r2SCAN+rVV10 predicts that Fm-3m LaN(100) on Fm-3m Rb2TeCl6(100) has a work of separation W_sep of 0.25 J m⁻², a shortest nearest-neighbour distance across the interface of 3.18 Å and an interface dipole potential of -0.90 eV.
r2SCAN+rVV10 predicts that Te₄O₉(0001) with a Ca₄P₂O(101) overlayer has a work of separation W_sep of 1.59 J m⁻², a shortest nearest-neighbour distance across the interface of 2.16 Å and an interface dipole potential of -1.76 eV.
r2SCAN+rVV10 gives AlGaAs₂(100) [zincblende (110)] with a Fe₃Si(110) overlayer (remark: this method failed a lab check: work of separation) a work of separation W_sep of 2.36 J m⁻².
r2SCAN+rVV10 predicts that GeF₂(101) with a rhombohedral Al₂O₃(011̄2) overlayer has a work of separation W_sep of 1.49 J m⁻², a shortest nearest-neighbour distance across the interface of 1.76 Å and an interface dipole potential of 0.52 eV.
r2SCAN+rVV10 predicts that cubic ZnS(110) with a CsHgF₃(110) overlayer has a work of separation W_sep of 0.93 J m⁻², a shortest nearest-neighbour distance across the interface of 1.92 Å and an interface dipole potential of -0.74 eV.
r2SCAN+rVV10 predicts that In(101) on SrO(001) (remark: this method failed a lab check: a work of adhesion's change between two substrates) has a work of separation W_sep of 0.72 J m⁻², an interfacial work of adhesion (bounded above by 2γ of the metal) of 0.72 J m⁻² and a contact angle (CA) of 67 °.
r2SCAN+rVV10 predicts that Ca(111) on N-ended Ta₂N(112̄1) has a work of separation W_sep of 1.83 J m⁻², an interfacial work of adhesion (bounded above by 2γ of the metal) of 1.12 J m⁻², a contact angle (CA) of 0 ° and an equilibrium interface separation deq of 1.54 Å.
r2SCAN+rVV10 gives BaHfN₂(001) with a CoPt(001) overlayer (remark: this method failed a lab check: work of separation) a work of separation W_sep of 1.11 J m⁻².
r2SCAN+rVV10 predicts that MgSe(100) with an InAs(100) overlayer has a work of separation W_sep of 0.39 J m⁻², a shortest nearest-neighbour distance across the interface of 2.82 Å and an interface dipole potential of 0.58 eV.
r2SCAN+rVV10 predicts that Ir(001) on CaF₂(111) (remark: this method failed a lab check: a work of adhesion's change between two substrates) has a work of separation W_sep of 0.52 J m⁻², an interfacial work of adhesion (bounded above by 2γ of the metal) of 0.52 J m⁻² and a contact angle (CA) of 149 °.
r2SCAN+rVV10 predicts that cubic GaN(110) with a ZrGe₂(010) overlayer (remark: this method failed a lab check: work of separation) has a work of separation W_sep of 2.21 J m⁻².
r2SCAN+rVV10 predicts that tetragonal PbTiO₃(100) with a NiSb(101̄1) overlayer (remark: this method failed a lab check: work of separation) has a work of separation W_sep of 1.43 J m⁻².
r2SCAN+rVV10 predicts that Fd-3m ZrW2(111) on Pnnm FeAs2(001) (remark: this method failed a lab check: work of separation) has a work of separation W_sep of 4.15 J m⁻².
r2SCAN+rVV10 gives Nb(110) with a PtGe(011) overlayer a work of separation W_sep of 3.39 J m⁻², a shortest nearest-neighbour distance across the interface of 2.53 Å and a contact potential difference Φ(film) − Φ(substrate) of 0.18 eV.
r2SCAN+rVV10 gives Tl(0001) on MoB₂(011̄2) a work of separation W_sep of 1.88 J m⁻², an interfacial work of adhesion (bounded above by 2γ of the metal) of 0.94 J m⁻², a contact angle (CA) of 0 ° and an equilibrium interface separation deq of 2.04 Å.
r2SCAN+rVV10 predicts that Ge(110) with a rhombohedral BaTiO₃(112̄0) overlayer has a work of separation W_sep of 1.17 J m⁻², a shortest nearest-neighbour distance across the interface of 1.90 Å and an interface dipole potential of -1.41 eV.
r2SCAN+rVV10 predicts that AlAs(110) with a Sb₂Se₃(100) overlayer has a work of separation W_sep of 0.43 J m⁻², a shortest nearest-neighbour distance across the interface of 2.54 Å and an interface dipole potential of -0.72 eV.
r2SCAN+rVV10 gives Fm-3m Fe3Si(110) on I4/mmm Tb2O2Te(103) (remark: this method failed a lab check: work of separation) a work of separation W_sep of 1.52 J m⁻².
r2SCAN+rVV10 gives CuBSe₂(110) with a Hf₃Ge₂(110) overlayer (remark: this method failed a lab check: work of separation) a work of separation W_sep of 2.43 J m⁻².
r2SCAN+rVV10 gives I-42d CdSnAs2(101) on F-43m HfPdSn(110) a work of separation W_sep of 1.69 J m⁻², a shortest nearest-neighbour distance across the interface of 2.51 Å and an interface dipole potential of 0.13 eV.
r2SCAN+rVV10 predicts that BeSiN₂(010) with a MoC(112̄0) overlayer (remark: this method failed a lab check: work of separation) has a work of separation W_sep of 2.49 J m⁻².
r2SCAN+rVV10 gives 2L-CrSBr an ideal work of separation of 0.236 J m⁻², a shear-mode force constant per unit area of 22.9 GPa/nm and a vertical separation Δz from the lower layer's top atom to the upper layer's bottom atom of 2.408 Å.
r2SCAN+rVV10 gives Zn₂SnO₄(010) [spinel (110)] with a rhombohedral GeTe(112̄0) overlayer a work of separation W_sep of 1.39 J m⁻², a shortest nearest-neighbour distance across the interface of 1.92 Å and an interface dipole potential of 0.56 eV.
r2SCAN+rVV10 predicts that P21/m V2O5(001) on I4/mmm Ba2PbO4(112) has a work of separation W_sep of 0.51 J m⁻², a shortest nearest-neighbour distance across the interface of 2.55 Å and an interface dipole potential of 1.91 eV.
r2SCAN+rVV10 gives Ca₄Sb₂O(001) with a Te(101̄0) overlayer a work of separation W_sep of 0.60 J m⁻², a shortest nearest-neighbour distance across the interface of 2.93 Å and an interface dipole potential of 0.81 eV.
r2SCAN+rVV10 predicts that Nd₂O₃(0001) with a GaAsO₄(0001) overlayer has a work of separation W_sep of 1.76 J m⁻², a shortest nearest-neighbour distance across the interface of 1.81 Å and an interface dipole potential of 1.33 eV.
r2SCAN+rVV10 gives cubic CdSe(110) with a SiC(110) [F4̄3m] overlayer a work of separation W_sep of 1.34 J m⁻², a shortest nearest-neighbour distance across the interface of 2.23 Å and an interface dipole potential of 0.51 eV.
r2SCAN+rVV10 gives Ti₂O(0001) with a Nb₄AlC₃(0001) overlayer a work of separation W_sep of 4.57 J m⁻², a shortest nearest-neighbour distance across the interface of 2.70 Å and a contact potential difference Φ(film) − Φ(substrate) of -0.09 eV.
r2SCAN+rVV10 predicts that cubic La₂O₃(110) with a Ba₃As₂O₈(011̄2) overlayer has a work of separation W_sep of 1.04 J m⁻², a shortest nearest-neighbour distance across the interface of 2.36 Å and an interface dipole potential of 0.56 eV.
r2SCAN+rVV10 predicts that Rh₂O₃(100) with a GaP(100) overlayer has a work of separation W_sep of 2.55 J m⁻², a shortest nearest-neighbour distance across the interface of 2.04 Å and an interface dipole potential of -0.13 eV.
r2SCAN+rVV10 gives AlGaAs₂(100) [zincblende (110)] with a Si(110) overlayer, lattice match 2 an ideal work of separation of 2.41 J m⁻², a smallest atom-to-atom distance between the two slabs of 2.40 Å and an interface dipole energy of 0.45 eV.
r2SCAN+rVV10 predicts that WN(101̄0) with a Hf₂S(0001) overlayer has a work of separation W_sep of 4.73 J m⁻², a shortest nearest-neighbour distance across the interface of 2.06 Å and a contact potential difference Φ(film) − Φ(substrate) of -0.60 eV.